Computed values

Be on C's site next to a vacancy of C in C (Fd-3m) (net spin 1 μB at charge +1 and 0 μB at charge 0) was studied in HSE06 (remark: such energies were too low in their lab check), where its vertical emission energy if radiative (electron capture at charge +1) equals 5.07 eV and its vertical photoionization energy (hole release from charge +1) equals 0.23 eV.
The vacancy-carbon pair (VSi–CSi) in 4H-CSi (Si_h–Si_k site pair, M(q = -1) = 3 μ_B, M(q = -2) = 2 μ_B) was studied in HSE06 (remark: the spin is unsure; such energies were too low in their lab check), where its vertical emission energy if radiative (electron capture at charge -1) equals 0.45 eV, its vertical photoionization energy (electron release from charge -2) equals 1.07 eV, its vertical emission energy if radiative (hole capture at charge -2) equals 2.07 eV and its vertical photoionization energy (hole release from charge -1) equals 2.69 eV.
Mercury at the titanium position (HgTi) in rutile O2Ti (spin-polarized, total moment 1 μB at charge state +1 and 0 μB at charge state 0) was studied in r²SCAN (remark: one charge is never the lowest (negative U); depends on the cell's size; such energies were too low in their lab check), where its vertical emission energy if radiative (electron capture at charge +1) equals 1.07 eV.
Within DD-r2SCAN, the germanium-fluorine pair (GeGa–FN) in wurtzite GaN (spin-polarized, total moment 1 μB at charge state +2 and 0 μB at charge state +1) (remark: one charge is never the lowest (negative U); the pair isn't bound at some charges; such values missed their lab check) is found to have a vertical emission energy if radiative (electron capture at charge +2) of 0.96 eV, a vertical photoionization energy (electron release from charge +1) of 3.01 eV, a vertical emission energy if radiative (hole capture at charge +1) of 0.68 eV and a vertical photoionization energy (hole release from charge +2) of 2.73 eV.
Within DD-r2SCAN, Rh on Mg's site in MgO (Fm-3m) (net spin 1 μB at charge +2 and 0 μB at charge +1) (remark: such values missed their lab check) is found to have a vertical emission energy if radiative (electron capture at charge +2) of 5.93 eV, a vertical photoionization energy (electron release from charge +1) of 8.17 eV, a vertical emission energy if radiative (hole capture at charge +1) of 0.45 eV and a vertical photoionization energy (hole release from charge +2) of 2.69 eV.
The carbon-indium pair (C_i–In_Si) in Si-I (spin-polarized, total moment 1 μB at charge state 0 and 0 μB at charge state -1) was studied in r²SCAN (remark: such energies were too low in their lab check), where its vertical emission energy if radiative (electron capture at charge 0) equals 0.25 eV, its vertical photoionization energy (electron release from charge -1) equals 0.41 eV, its vertical emission energy if radiative (hole capture at charge -1) equals 0.36 eV and its vertical photoionization energy (hole release from charge 0) equals 0.52 eV.
Within HISS, the lithium-titanium pair (Li_i–Ti_Hf) in monoclinic HfO2 (spin-polarized, total moment 0 μB at charge state +1 and 1 μB at charge state 0) (remark: such values missed their lab check) is found to have a vertical emission energy if radiative (electron capture at charge +1) of 1.79 eV and a vertical photoionization energy (electron release from charge 0) of 4.16 eV.
Within HSE06, a nitrogen vacancy (VN) in h-BN (P6_3/mmc) (spin-polarized, total moment 1 μB at charge state 0 and 0 μB at charge state -1) (remark: such energies were too low in their lab check) is found to have a vertical emission energy if radiative (electron capture at charge 0) of 0.66 eV, a vertical photoionization energy (electron release from charge -1) of 2.04 eV, a vertical emission energy if radiative (hole capture at charge -1) of 3.51 eV and a vertical photoionization energy (hole release from charge 0) of 4.88 eV.
Molybdenum at the gallium position (MoGa) in ZB AsGa (spin-polarized, total moment 1 μB at charge state 0 and 0 μB at charge state -1) was studied in HISS (remark: the spin is unsure; such values missed their lab check), where its vertical emission energy if radiative (electron capture at charge 0) equals 0.18 eV, its vertical photoionization energy (electron release from charge -1) equals 0.33 eV, its vertical emission energy if radiative (hole capture at charge -1) equals 1.39 eV and its vertical photoionization energy (hole release from charge 0) equals 1.53 eV.
The vacancy-carbon pair (VO–CAl) in α-Al2O3 (R-3c) (μ_tot(q = +1) = 0 μB, μ_tot(q = 0) = 1 μB, q = +1 in a metastable atomic configuration) was studied in DD-r2SCAN (remark: it has rearranged away from the named sites; one charge is never the lowest (negative U); such values missed their lab check), where its vertical emission energy if radiative (electron capture at charge +1) equals 3.34 eV, its vertical photoionization energy (electron release from charge 0) equals 7.13 eV, its vertical emission energy if radiative (hole capture at charge 0) equals 3.02 eV and its vertical photoionization energy (hole release from charge +1) equals 6.81 eV.
Within HSE06, palladium at the zirconium position (PdZr) in monoclinic O2Zr (μ_tot(q = -1) = 1 μB, μ_tot(q = -2) = 0 μB, q = -1 in a metastable atomic configuration) (remark: such energies were too low in their lab check) is found to have a vertical emission energy if radiative (electron capture at charge -1) of 2.02 eV and a vertical photoionization energy (electron release from charge -2) of 4.37 eV.
Within HISS, the hydrogen-vacancy pair (H_i–V_Ga) in beta-Ga2O3 (4-fold O-coordinated Ga site, mean distance 1.84 Å, total magnetic moment 1 μB for q = -1 and 0 μB for q = -2, metastable configuration for q = -1) (remark: such values missed their lab check) is found to have a vertical emission energy if radiative (electron capture at charge -1) of 1.70 eV and a vertical photoionization energy (electron release from charge -2) of 4.67 eV.
Within HISS, zinc at the copper position (ZnCu) in cubic Cu2O (Pn-3m) (spin-polarized, total moment 0 μB at charge state +1 and 1 μB at charge state 0) (remark: such values missed their lab check) is found to have a vertical emission energy if radiative (electron capture at charge +1) of 0.52 eV, a vertical photoionization energy (electron release from charge 0) of 1.41 eV, a vertical emission energy if radiative (hole capture at charge 0) of 1.45 eV and a vertical photoionization energy (hole release from charge +1) of 2.33 eV.
Within HISS, gold at the indium position (AuIn) in cubic In2O3 (In site, CN = 6 (O), d_avg = 2.18 Å, M = 0 μB (q = +2), 1 μB (q = +1)) (remark: one charge is never the lowest (negative U); the host also self-traps holes; such values missed their lab check) is found to have a vertical emission energy if radiative (hole capture at charge +1) of 0.33 eV and a vertical photoionization energy (hole release from charge +2) of 3.28 eV.
Within HSE06, the carbon-boron pair (CSi–BSi) in β-N4Si3 (μ_tot(q = +1) = 2 μB, μ_tot(q = 0) = 1 μB, q = 0 in a metastable atomic configuration) (remark: such energies were too low in their lab check) is found to have a vertical emission energy if radiative (electron capture at charge +1) of 3.84 eV and a vertical photoionization energy (hole release from charge +1) of 1.92 eV.
Silicon at the hafnium position (SiHf) in ordered Hf0.5Zr0.5O2 (Pc) (spin-polarized, total moment 1 μB at charge state -1 and 0 μB at charge state -2) was studied in HSE06 (remark: the host also self-traps holes; such energies were too low in their lab check), where its vertical emission energy if radiative (hole capture at charge -2) equals 3.62 eV.
Within HISS, the oxygen-nitrogen pair (O_i–N_Ge) in diamond-cubic Ge (Fd-3m) (spin-polarized, total moment 1 μB at charge state 0 and 0 μB at charge state -1) (remark: such values missed their lab check) is found to have a vertical emission energy if radiative (electron capture at charge 0) of 0.13 eV, a vertical photoionization energy (electron release from charge -1) of 0.88 eV, a vertical emission energy if radiative (hole capture at charge -1) of 0.18 eV and a vertical photoionization energy (hole release from charge 0) of 0.93 eV.
The carbon-arsenic pair (CO–AsSi) in low quartz (O2Si) (μ_tot(q = +3) = 2 μB, μ_tot(q = +2) = 1 μB, q = +2 in a metastable atomic configuration) was studied in r²SCAN (remark: it has rearranged away from the named sites; one charge is never the lowest (negative U); the same atoms are lower as another defect; the spin is unsure; the pair isn't bound at some charges; an unsure charge correction; such energies were too low in their lab check), where its vertical emission energy if radiative (electron capture at charge +3) equals 5.04 eV and its vertical photoionization energy (hole release from charge +3) equals 1.57 eV.
Within DD-r2SCAN, antimony at the indium position (SbIn) in zinc-blende InP (F-43m) (spin-polarized, total moment 1 μB at charge state +1 and 0 μB at charge state 0) (remark: such values missed their lab check) is found to have a vertical emission energy if radiative (electron capture at charge +1) of 0.11 eV, a vertical photoionization energy (electron release from charge 0) of 0.49 eV, a vertical emission energy if radiative (hole capture at charge 0) of 0.99 eV and a vertical photoionization energy (hole release from charge +1) of 1.37 eV.
Iridium at the zinc position (IrZn) in zincite (OZn) (spin-polarized, total moment 1 μB at charge state +2 and 2 μB at charge state +1) was studied in DD-r2SCAN (remark: such values missed their lab check), where its vertical emission energy if radiative (electron capture at charge +2) equals 0.42 eV, its vertical photoionization energy (electron release from charge +1) equals 2.64 eV, its vertical emission energy if radiative (hole capture at charge +1) equals 0.71 eV and its vertical photoionization energy (hole release from charge +2) equals 2.93 eV.
Germanium at the boron position (GeB) in zinc-blende AsB (spin-polarized, total moment 0 μB at charge state +1 and 1 μB at charge state 0) was studied in HISS (remark: such values missed their lab check), where its vertical emission energy if radiative (hole capture at charge 0) equals 2.13 eV.
The oxygen-vacancy pair (O_i–V_Ge) in zinc-blende Si0.5Ge0.5 (F-43m) (atomically ordered alloy, net magnetization 1 μB/cell (q = -1), 0 μB/cell (q = -2)) was studied in DD-r2SCAN (remark: the same atoms are lower as another defect; such values missed their lab check), where its vertical emission energy if radiative (electron capture at charge -1) equals 0.12 eV, its vertical photoionization energy (electron release from charge -2) equals 0.41 eV, its vertical emission energy if radiative (hole capture at charge -2) equals 0.68 eV and its vertical photoionization energy (hole release from charge -1) equals 0.98 eV.
Within HISS, bismuth at the lanthanum position (BiLa) in hexagonal La2O3 (P-3m1) (spin-polarized, total moment 0 μB at charge state +2 and 1 μB at charge state +1) (remark: one charge is never the lowest (negative U); the host also self-traps holes; such values missed their lab check) is found to have a vertical emission energy if radiative (hole capture at charge +1) of 0.18 eV and a vertical photoionization energy (hole release from charge +2) of 4.22 eV.
As on Ga's site in CuAu-I ordered InGaAs2 (P-4m2) (net spin 1 μB at charge +1 and 0 μB at charge 0) was studied in HISS (remark: such values missed their lab check), where its vertical emission energy if radiative (electron capture at charge +1) equals 0.06 eV, its vertical photoionization energy (electron release from charge 0) equals 0.33 eV, its vertical emission energy if radiative (hole capture at charge 0) equals 0.61 eV and its vertical photoionization energy (hole release from charge +1) equals 0.88 eV.